Computed values

Q: What does r2SCAN give for an In atom (bonded to 5 O; to 4 O without the defect; 2.63 Å from the defect) at interstitial H (charge -1; as a hydroxyl; nearest metals Zn at 2.2 Å, Zn at 2.3 Å, In at 2.5 Å, In at 2.6 Å and In at 2.7 Å) in non-crystalline InGaZnO4 formed by cooling at 270 kelvin per picosecond (remark: not checked against measurements; a learned potential made the glass; metals trap two of the electrons, and in HSE06 such forms are almost never as stable as charge +1; includes a lasting rearrangement of the glass; without the cell's charged background, about 0.2 eV higher per unit of positive charge; with the core hole its sign may differ)?
A: The initial-state In 1s binding-energy shift (relative to its element's mean in the defect-free film) is -0.16 eV and the initial-state In 1s binding-energy shift (relative to the same atom without the defect) is -0.29 eV.

Task: estimate the r2SCAN result for an unsupported 1.11-nm-thick nanosheet with (111) faces, made of iridium (Ir) (Fm-3m, cubic) (5 atomic layers, with 7.8 H atoms/nm² adsorbed in an ordered layer on the top face, 300 K, current along [10-1]) (remark: not checked against measurements).
Answer: ballistic conductance per width 20.9 G₀/nm, ballistic conductance per cross-sectional area 1.45 ×10¹⁵ S/m², ratio to the bulk's ballistic conductance per area 0.725 and ratio to the bulk's conductivity (at the same constant relaxation time) 0.524

Q: What does HSE06 on r²SCAN geometries (VASP) give for substitutional Ga on the Si site at the (111) extrinsic stacking fault in silicon (Si) (Fd-3m, cubic) (charge 0, with its carrier, as in a heavily doped crystal, relative to its site in the bulk) (remark: not checked against measurements; the cell has little or no gap)?
A: The site energy (1.2 Å from the fault's middle, in cubic stacking) is -0.077 eV and the site energy (2.0 Å from the fault's middle, in hexagonal stacking) is -0.094 eV.

Q: What does PBEsol + Boltzmann transport with a constant mean free path give for Zn3La2Ge6 (Cmcm, orthorhombic) (r2SCAN structure, axes c < a < b) (remark: the same calculation in r2SCAN missed its lab check; so anisotropic that a polycrystal's value can lie far from the mean)?
A: The apparent carrier density from the size of the mean Hall coefficient at 295 K is 0.609 ×10²² cm⁻³ and the Hall mobility at 295 K per nm of mean free path is 3.19 cm²/(V s).